First-principles data

* NiPdPt2Fe6 (P4mm), Ga replacing Pt (site 2 of 2), doped with 25% gallium: r²SCAN+rVV10 mean density of states in a window of roughly ±0.4 eV centred on EF 0.673 states/eV per atom, spin polarization around the Fermi energy -59.07 %, total spin magnetic moment of the cell 38.3 μB, maximum local spin moment 3.161 μB
* PbSnLiCl5 (P1): PBEsol (remark: doubtful: the cell and its end members may not have kept one structure) ΔE_mix vs. P1 LiSn2Cl5 and P1 LiPb2Cl5 -0.257 meV atom⁻¹
* TiTaNbIr (F-43m), (110) surface, 13.4 Å film: r²SCAN+SOC theoretical bandgap 0.00 eV
* MoWTi2C4(11-20) surface (R3m), 6.1 Å thick: r2SCAN mean nearest-neighbour distance 2.013 Å, film thickness measured between the outermost atomic centers 4.846 Å, minimum distance between any two atoms 1.934 Å
* RhIr5Hf6 (P-1), neutral Ir vacancy (next to 7 Hf and 4 Ir), 24-atom simulation cell: PBEsol+DMFT largest screened d-shell local moment in the paramagnetic phase 0.054 μB, maximum instantaneous local moment of a d shell 1.222 μB
* ordered In0.6Al0.4Sb (Cm), neutral Sb vacancy (site 2 of 5), supercell size: 30 atoms, reference: pure elements: PBEsol (remark: doubtful) defect formation enthalpy ΔHf 2.03 eV
* CuGeO3, sheet: optPBE-vdW maximum local spin moment 0.599 μB
* InHf3N (Cmcm), Pb replacing In, 1 in every 6 substituted: MGGAC mean density of states in a window of roughly ±0.4 eV centred on EF 0.450 states/eV per atom
* SnTa4C2P, (11-20) slab, ca. 8 Å thick, in the ordered crystal's own setting, outermost Sn sites occupied by Ge: PBEsol theoretical bandgap 0.00 eV
* AlNiYb(10-10) surface (P-62m), 5.7 Å thick: r²SCAN+rVV10 (remark: doubtful: it includes the strain energy of another functional's geometry) surface energy per unit area 1.55 J m-2
* HfTi2GeO8 (Pm), neutral O vacancy (site 7 of 8), 24-atom cell: HSE06 theoretical largest energy gap near the Fermi level 3.219 eV, theoretical energy of the lowest unoccupied state relative to the highest occupied state 1.646 eV
* MgK2Cl2I2 (I4/mmm), Te replacing Cl, 1 in every 10 substituted: PBEsol total spin magnetic moment of the cell 1 μB, maximum local spin moment 0.413 μB
* RhCo (P4/mmm): LDA magnetization M 0.76 μB per atom
* Ni3Ti-type Pd3Ti, Sn replacing Ti (site 2 of 2), 1 in every 12 substituted: r2SCAN substitutional energy 0.63 eV
* Zn3CdS3Se(010) surface (Cm), 5.9 Å thick: PBEsol surface energy per unit area 0.44 J m-2
* Hg6SeTe5 (P2), Cl replacing Te (site 1 of 3), 1 in every 10 substituted: HSE06 theoretical largest energy gap near the Fermi level 0.595 eV, theoretical energy of the lowest unoccupied state relative to the highest occupied state 0.000 eV
* Cu8Ag (I4/mmm), Mg replacing Ag, 1 in every 5 substituted: r²SCAN+SOC (remark: doubtful: it includes the strain energy of another functional's geometry) substitutional energy -0.66 eV
* Zr3TaSe7Te (Cm), sheet, 1 layer: rVV10 mean density of states in a window of roughly ±0.2 eV centred on EF 0.392 states/eV per atom
* Fr2Te3(110) surface (Cmc21), 20.8 Å thick: rMS-RPBEl valence band maximum below the vacuum level 3.89 eV
* TaLaO4(001) surface (I41/a), 5.7 Å thick: r2SCAN electron affinity 2.10 eV
* PtSTe (Pm), Se replacing S (site 3 of 4), 1 in every 16 substituted: optB88-vdW (remark: doubtful: it includes the strain energy of another functional's geometry) substitutional energy 0.11 eV
* Cu2Ni(0001) surface (P-3m1), 12.2 Å thick: LDA (remark: doubtful: it includes the strain energy of another functional's geometry) surface energy per unit area 1.88 J m-2
* Mn2Pt5Zn, (100) film, about 8 Å thick ({110} on the underlying cubic axes), with V for the outermost Mn: HSE06 (remark: doubtful) work function Φ 4.67 eV
* RuTa2 (P-3m1), Os replacing Ru, 1 in every 12 substituted: PBEsol mean density of states in a window of roughly ±0.4 eV centred on EF 0.510 states/eV per atom